DFT (r2SCAN) run on MgV2O4 (I4_1/amd, No. 141), Bi substitutional on vanadium, 1 out of 8 finished: lattice parameter a = 6.037 Å, unit cell dimension c = 8.579 Å, doped-site bond distance d_avg, averaged over the 6 nearest neighbours = 2.293 Å, relative change in volume per atom = 6.185 %
DFT (PBEsol) run on Au5Ag4In2 (Pbam, No. 55), neutral missing Au atom (next to 8 Ag and 4 Au), 44 atoms per supercell, pure elements as reference finished: ΔE_f = 0.83 eV
TM run on PdIn (P2_13, No. 198), (001)-oriented surface, 5.2 Å thick (remark: doubtful) finished: DOS near E_F (about ±0.2 eV) = 0.540 states/eV per atom
r²SCAN+D3(BJ) run on ordered SnS0.75SeTe0.25 (Pm, No. 6), neutral S on the Se site (site 2 of 4), 24-site supercell finished: mean radial displacement of the defect's first coordination shell (positive outward) = -0.020 Å, greatest distance moved by any host atom = 0.034 Å
DFT (r2SCAN) run on Mg3Hf2TaN6 (C2/m, No. 12), neutral O interstitial, 36-site supercell finished: DOS near E_F (about ±0.4 eV) = 0.086 states/eV per atom
DFT (r2SCAN) run on Cu2In2SiS6 (Cc, No. 9), neutral missing Si atom, 44 atoms per supercell, pure elements as reference finished: ΔE_f = 3.52 eV
r²SCAN+rVV10 run on Cs2NaMnH6 (P-3m1, No. 164), (11-20)-oriented surface, 9.3 Å thick finished: surface energy γ = 0.33 J m-2
WC run on LiMgCl2Br (P2_1/m, No. 11), (010)-oriented surface, 11.3 Å thick finished: calculated minimum direct energy gap = 4.914 eV
hybrid DFT (HSE06) run on YPt2In (P2_1/m, No. 11), (010)-oriented surface, 10.9 Å thick (remark: doubtful) finished: DOS near E_F (about ±0.2 eV) = 0.435 states/eV per atom
DFT (r2SCAN) run on MoPd6Zn (P4/mmm, No. 123) finished: DOS near E_F (about ±0.4 eV) = 0.571 states/eV per atom
DFT (r2SCAN) run on ZrFe4Au (F-43m, No. 216), Al substitutional on Fe, 1 out of 16 finished: substitutional energy = -0.40 eV
vdW-DF-C09 run on VZnGa2, (100) thin film, thickness of about 9 Å, with substitution of the outermost V by Nb finished: E_vac − E_F = 4.18 eV